First-principles data

Σ9 (221)[1-10] symmetric tilt grain boundary in diamond-cubic Si by r2SCAN (remark: from thin grains and few k-points, so it can be tenths of an eV off) → highest occupied level vs. bulk VBM -0.06 eV, lowest empty level relative to the bulk CBM 0.08 eV
Σ35 (513)[11-2] symmetric tilt grain boundary in rock-salt MgO by PBEsol (remark: from thin grains and few k-points, so it can be tenths of an eV off; the two grains' band edges are offset, which narrows the gap) → highest occupied level vs. bulk VBM 0.02 eV, lowest empty level relative to the bulk CBM -0.92 eV